DFT results

With r²SCAN, we obtain for TiMoPt2 (space group Pmmm, no. 47) a magnetic moment per atom of 0.00 μ_B/atom.

With r²SCAN, we obtain for Ba3ScInN4 (space group Pmm2, no. 25) a magnetic moment per atom of 0.02 μ_B/atom.

With r²SCAN, we obtain for ZnMoN2 (space group P-6m2) a magnetic moment per atom of 0.00 μ_B/atom.

With r²SCAN, we obtain for Pt3C (space group P-3m1, no. 164) a magnetic moment per atom of 0.00 μ_B/atom.

Calculations on Li2Zn4Co2Mn3TiO16 (space group P2_1, no. 4) with r2SCAN+U (remark: the magnetic order is undecided) yield a magnetic moment per atom of 0.32 μ_B/atom.

Calculations on NbSbSe4 (space group P-6m2, no. 187) with r2SCAN+rVV10 (remark: the magnetic order is undecided) yield a magnetic moment per atom of 0.16 μ_B/atom.

Calculations on NiCr2ZrO6 (space group Pc, no. 7) with r2SCAN+U yield a magnetic moment per atom of 0.10 μ_B/atom.

Calculations on ThMnAl (space group Imma, no. 74) with r²SCAN yield a magnetic moment per atom of 0.00 μ_B/atom.

With PBEsol, we obtain for Nb2FeC (space group R-3m, no. 166) a magnetic moment per atom of 0.00 μ_B/atom.

With r²SCAN, we obtain for KCN (space group P63mc) a magnetic moment per atom of 0.00 μ_B/atom.

Calculations on BiGaZrO5 (space group Cc, no. 9) with r2SCAN+rVV10 yield a magnetic moment per atom of 0.00 μ_B/atom.

Calculations on SnTcO4 (space group I4_1md, no. 109) with r²SCAN yield a magnetic moment per atom of 0.00 μ_B/atom.

Calculations on Ta3VNi8Ga4 (space group Pm-3m) with r²SCAN yield a magnetic moment per atom of 0.00 μ_B/atom.

With r2SCAN+rVV10, we obtain for gallium dibromide (GaBr2) (space group C2/m, no. 12) a magnetic moment per atom of 0.00 μ_B/atom.

Calculations on BiSc3O6 (space group P2_1, no. 4) with r2SCAN+rVV10 yield a magnetic moment per atom of 0.00 μ_B/atom.

With r²SCAN, we obtain for ordered Zr0.5Ti0.5Mn2 (space group P6_3mc, no. 186) a magnetic moment per atom of 0.00 μ_B/atom.

With r²SCAN, we obtain for YCu3O3 (space group Im-3) a magnetic moment per atom of 0.00 μ_B/atom.

In the lab, Cr3Te4 (C2/m) shows a saturation moment per atom of 0.986 μB (monoclinic). Calculations on monoclinic Cr3Te4 with r²SCAN yield a magnetic moment per atom of 1.43 μ_B/atom.

Calculations on MgZrN2 (space group I4_1/amd, no. 141) with r²SCAN yield a magnetic moment per atom of 0.00 μ_B/atom.

Calculations on Sc2TaNiOs4B2 (space group P4/mbm) with r²SCAN yield a magnetic moment per atom of 0.00 μ_B/atom.

Calculations on La2PdSiO6 (space group C2/m, no. 12) with r²SCAN yield a magnetic moment per atom of 0.00 μ_B/atom.

With r²SCAN, we obtain for ScRuSn2 (space group P-3m1, no. 164) (remark: the magnetic order is undecided) a magnetic moment per atom of 0.06 μ_B/atom.

With r2SCAN+rVV10, we obtain for CuInSn2SiN4 (space group Pc, no. 7) a magnetic moment per atom of 0.00 μ_B/atom.

Calculations on K3RhO2 (space group Pnma, no. 62) with r²SCAN yield a magnetic moment per atom of 0.00 μ_B/atom.